Calculated properties

| Crystal | Symmetry | Theory | Result | expt. |
|---|---|---|---|---|
| LuMoO4 | C2/c | r²SCAN0 | theoretical smallest direct gap 2.67 eV; volumetric mass density 8.00 g/cm^3; energy relative to competing phases -32 meV atom⁻¹ | - |
| Li2NiO2F | C2/m | r²SCAN+U | theoretical smallest direct gap 0.93 eV | - |
| RbNTeO3F4 | P-1 | HSE06 | theoretical smallest direct gap 5.66 eV; theoretical E_gap with SO coupling 5.61 eV; volumetric mass density 3.32 g/cm^3; energy relative to competing phases -22 meV atom⁻¹ | - |
| Mg3Al2S6 | R3 | HSE06 | theoretical smallest direct gap 4.13 eV | - |
| SrH2Cl4 | Fdd2 | HSE06 | theoretical smallest direct gap 6.95 eV; theoretical E_gap with SO coupling 6.93 eV | - |
| MgIn2N2 | R-3m | HSE06 | theoretical smallest direct gap 1.08 eV | - |
| fluorite-type UN2 | - | HSE06 | theoretical smallest direct gap 1.76 eV | - |
| Tl2ThTe3 | C2/m | HSE06 | theoretical smallest direct gap 2.18 eV | - |
| AgGa5S8 | P-42m | HSE06 | theoretical smallest direct gap 2.58 eV; theoretical E_gap with SO coupling 2.32 eV; volumetric mass density 3.82 g/cm^3; energy relative to competing phases 5 meV atom⁻¹ | - |
| 14H-SiC | P3m1 | HSE06 | theoretical smallest direct gap 3.90 eV | SiC (cubic, F-43m): smallest direct gap = 6.0 eV (300 K) |
| Ba3Sc(CO3)F7 | Cmcm | HSE06 | theoretical smallest direct gap 7.19 eV | - |
| Na3NbO4 | C2/m | HSE06 | theoretical smallest direct gap 5.70 eV; volumetric mass density 3.84 g/cm^3; energy relative to competing phases -94 meV atom⁻¹ | density = 3.84 g/cm³ (monoclinic) |
| SnP2Se3S3 | R3 | HSE06 | theoretical smallest direct gap 1.68 eV | - |
| LaV3O9 | P21/m | HSE06 | theoretical smallest direct gap 4.38 eV; volumetric mass density 4.16 g/cm^3; energy relative to competing phases 23 meV atom⁻¹ | - |
| ZnSiAsP | I212121 | HSEsol | theoretical smallest direct gap 1.77 eV; theoretical E_gap with SO coupling 1.68 eV; volumetric mass density 4.17 g/cm^3; energy relative to competing phases 8 meV atom⁻¹ | - |
| SiTe | R3m | HSE06 | theoretical smallest direct gap 0.37 eV | - |